DFT results

Crystal  Case  Functional  Remark  Reaction energy of the ligand's uptake [eV]
ScF3(100) slab at its fivefold-coordinated site  reaction Sc(CH3COO)2* + F* + CH3COOH(g) → Sc(CH3COO)3* + HF(g) at a top Sc atom (originally bonded to 5 F), 1.62 nm² cell  HSE06-D3(BJ)//r2SCAN+rVV10  not checked against measurements; a state may be metastable; includes a rearrangement of the surface  0.33
6-coordinate surface site on α-AlF3(01-12)  reaction Al* + DME(g) → Al(DME)* (DME = 1,2-dimethoxyethane) at a top Al atom (originally bonded to 6 F), 1.92 nm² cell  RPBE//r2SCAN+rVV10  not checked against measurements  -0.51